DFT results

At the HSE06 + SOC level, CB electrons in orthorhombic Sr₂Bi₃ in Pnna, no. 52 shows a Seebeck coefficient S at T = 900 K and doping concentration 1e+18 cm⁻³ of -14 μV K⁻¹, a Seebeck coefficient S at T = 900 K and doping concentration 1e+19 cm⁻³ of -14 μV K⁻¹, a Seebeck coefficient S at T = 900 K and doping concentration 1e+20 cm⁻³ of -14 μV K⁻¹ and a Seebeck coefficient S at T = 900 K and doping concentration 1e+21 cm⁻³ of -9 μV K⁻¹.
According to r2SCAN + SOC, holes in orthorhombic Sr₄Bi₂S in Cmce, no. 64 (remark: The undoped crystal's own electrons and holes change the coefficient by 10 μV/K or more up to 10¹⁸ per cm³ at 900 K, and the second set's often at heavier doping and lower temperature too. Those values hang on the gap, and on giving electrons and holes the same relaxation time. r2SCAN usually makes a gap too narrow. HSE06 gives these bands a gap of 0.62 eV) has a Seebeck coefficient S at T = 900 K and doping concentration 1e+18 cm⁻³ of 161 μV K⁻¹, a Seebeck coefficient S at T = 900 K and doping concentration 1e+19 cm⁻³ of 392 μV K⁻¹, a Seebeck coefficient S at T = 900 K and doping concentration 1e+20 cm⁻³ of 222 μV K⁻¹ and a Seebeck coefficient S at T = 900 K and doping concentration 1e+21 cm⁻³ of 80 μV K⁻¹.
At the r2SCAN + SOC level, holes in Rh2O3(II)-type diindium trioxide (remark: The undoped crystal's own electrons and holes change the coefficient by 10 μV/K or more up to 10¹⁸ per cm³ at 900 K, and the second set's often at heavier doping and lower temperature too. Those values hang on the gap, and on giving electrons and holes the same relaxation time. r2SCAN usually makes a gap too narrow. HSE06 gives these bands a gap of 2.48 eV; The holes are so heavy that they may hop rather than move in bands, which the calculation assumes) shows a Seebeck coefficient S at T = 900 K and doping concentration 1e+18 cm⁻³ of 914 μV K⁻¹, a Seebeck coefficient S at T = 900 K and doping concentration 1e+19 cm⁻³ of 727 μV K⁻¹, a Seebeck coefficient S at T = 900 K and doping concentration 1e+20 cm⁻³ of 529 μV K⁻¹ and a Seebeck coefficient S at T = 900 K and doping concentration 1e+21 cm⁻³ of 331 μV K⁻¹.
According to HSE06 + SOC, holes in NaInSi₂O₆ pyroxene has a Seebeck coefficient S at T = 900 K and doping concentration 1e+18 cm⁻³ of 800 μV K⁻¹, a Seebeck coefficient S at T = 900 K and doping concentration 1e+19 cm⁻³ of 602 μV K⁻¹, a Seebeck coefficient S at T = 900 K and doping concentration 1e+20 cm⁻³ of 404 μV K⁻¹ and a Seebeck coefficient S at T = 900 K and doping concentration 1e+21 cm⁻³ of 208 μV K⁻¹.
At the r2SCAN + SOC level, holes in monoclinic Zn₂Al₂S₅ in P2₁, no. 4 shows a Seebeck coefficient S at T = 900 K and doping concentration 1e+18 cm⁻³ of 768 μV K⁻¹, a Seebeck coefficient S at T = 900 K and doping concentration 1e+19 cm⁻³ of 570 μV K⁻¹, a Seebeck coefficient S at T = 900 K and doping concentration 1e+20 cm⁻³ of 373 μV K⁻¹ and a Seebeck coefficient S at T = 900 K and doping concentration 1e+21 cm⁻³ of 187 μV K⁻¹.
At the HSE06 + SOC level, CB electrons in orthorhombic SnS (stannous sulfide) in Cmc2₁, no. 36 shows a Seebeck coefficient S at T = 900 K and doping concentration 1e+18 cm⁻³ of -596 μV K⁻¹, a Seebeck coefficient S at T = 900 K and doping concentration 1e+19 cm⁻³ of -401 μV K⁻¹, a Seebeck coefficient S at T = 900 K and doping concentration 1e+20 cm⁻³ of -228 μV K⁻¹ and a Seebeck coefficient S at T = 900 K and doping concentration 1e+21 cm⁻³ of -110 μV K⁻¹.
At the HSE06 + SOC level, CB electrons in orthorhombic ZrGeTeSe₃ in Cmc2₁, no. 36 shows a Seebeck coefficient S at T = 900 K and doping concentration 1e+18 cm⁻³ of -466 μV K⁻¹, a Seebeck coefficient S at T = 900 K and doping concentration 1e+19 cm⁻³ of -444 μV K⁻¹, a Seebeck coefficient S at T = 900 K and doping concentration 1e+20 cm⁻³ of -255 μV K⁻¹ and a Seebeck coefficient S at T = 900 K and doping concentration 1e+21 cm⁻³ of -89 μV K⁻¹.
At the r2SCAN + SOC level, electrons in wurtzite BAs in P63mc shows a Seebeck coefficient S at T = 900 K and doping concentration 1e+18 cm⁻³ of -704 μV K⁻¹, a Seebeck coefficient S at T = 900 K and doping concentration 1e+19 cm⁻³ of -508 μV K⁻¹, a Seebeck coefficient S at T = 900 K and doping concentration 1e+20 cm⁻³ of -315 μV K⁻¹ and a Seebeck coefficient S at T = 900 K and doping concentration 1e+21 cm⁻³ of -152 μV K⁻¹.